| Crystal | Case | Method | Remark | Result |
|---|---|---|---|---|
| HF-induced splitting of Ge(SiH3)(OH)F-SiH3 (SiGe model cluster) at its Ge–Si bond under aqueous conditions | 3 further explicit waters, etchant at 1 mol/L, associative path | ωB97M-V/C-PCM//B3LYP-D4 | this method missed its lab check; the change with temperature is unreliable; ωB97M-V's barriers for Ge and SiGe are far above those from measured etch rates | per-bond log10 TST rate (rate in s⁻¹) for 1 M etchant at T = 80 °C -14.3 |
| aqueous MoO2(OH)-OMoO2OH + F⁻ reaction (Mo–O cleavage, MoO3 cluster model) | no further explicit waters, etchant at 1 mol/L, a path on which the metal first binds the new group | LC-ωPBE-D3(BJ)/SMD//B3LYP-D4 | this method missed its lab check; the change with temperature is unreliable; the vibrations don't confirm a saddle; the metal has fewer neighbors than in many solids, so may react far more easily than its film; the metal may hold too few waters; with so few waters the barrier may be far off; ωB97M-V's barriers on metals are below measured ones; forms with a further bridge, which can be much lower, were left out | per-bond log10 TST rate (rate in s⁻¹) for 1 M etchant at T = 80 °C 9.6 |
| the aqueous oxidation of the Si-H bond of Si(SiH3)3-H (a cluster model of silicon) by HO2⁻ | no further explicit waters, etchant at 1 mol/L, multistep oxidation | ωB97M-V/C-PCM//B3LYP-D4 | this method missed its lab check; the change with temperature is unreliable; B3LYP-D4 and ωB97M-V disagree, so the saddle may be misplaced; probably too high, as this functional overestimates saddles with a long O-O bond; with so few waters the barrier may be far off | per-bond log10 TST rate (rate in s⁻¹) for 1 M etchant at T = 80 °C 1.0 |
| aqueous reaction of HCl with Si(NH2)2F–NHSiH3 (a molecular model of silicon nitride) to cleave the Si–N linkage | 3 further explicit waters, etchant at 1 mol/L, its parts already together, associative path | LC-ωPBE-D3(BJ)/SMD//B3LYP-D4 | this method missed its lab check; the change with temperature is unreliable; probably overstates the barrier, as another protonated group would leave first; another of the molecules may react from a side branch more easily; ωB97M-V's Si-N barriers are far below those from measured etch rates | base-10 logarithm of the per-bond Eyring rate in s⁻¹ at 80 °C and a pre-associated etchant concentration of 1 mol L⁻¹ 1.4 |
| Si(SiH3)2F-H + H2O2 + HCl reaction in water oxidizing the Si-H bond (silicon cluster model) | 3 further explicit waters, etchant at 1 mol/L, its parts already together, multistep oxidation | LC-ωPBE-D3(BJ)/SMD//B3LYP-D4 | this method missed its lab check; the change with temperature is unreliable | base-10 logarithm of the per-bond Eyring rate in s⁻¹ at 80 °C and a pre-associated etchant concentration of 1 mol L⁻¹ -8.2 |
| Si-Si bond cleavage in SiF3-Si(SiH3)3 (a cluster model of silicon) by OH⁻ in aqueous solution | 3 further explicit waters, etchant at 1 mol/L, associative path | ωB97M-V/SMD//B3LYP-D4 | this method missed its lab check; the change with temperature is unreliable | per-bond log10 TST rate (rate in s⁻¹) for 1 M etchant at T = 80 °C 6.0 |
| cleavage of the Ge–Ge bond in Ge(GeH3)(OH)2-GeH3 (Ge cluster model) by HF in aqueous solution | 2 further explicit waters, etchant at 1 mol/L, direct path with no adduct | PBE0-D3(BJ)/SMD//B3LYP-D4 | this method missed its lab check; the change with temperature is unreliable; ωB97M-V's barriers for Ge and SiGe are far above those from measured etch rates | per-bond log10 TST rate (rate in s⁻¹) for 1 M etchant at T = 80 °C -9.2 |
| the aqueous oxidation of the Si-H bond of SiF3-H by H2O2 with HCl | 3 further explicit waters, etchant at 1 mol/L, its parts already together, multistep oxidation | PBE0-D3(BJ)/SMD//B3LYP-D4 | this method missed its lab check; the change with temperature is unreliable | base-10 logarithm of the per-bond Eyring rate in s⁻¹ at 80 °C and a pre-associated etchant concentration of 1 mol L⁻¹ -0.3 |